{"formula": "n = 3 Ruddlesden–Popper Sr₄Ti₃O₁₀", "xc": "the Wannier-Mott model (on r2SCAN's masses and permittivity)", "binding energy of the exciton by the Wannier-Mott model [eV]": 0.198, "radius of the exciton by the Wannier-Mott model [Å]": 7.2}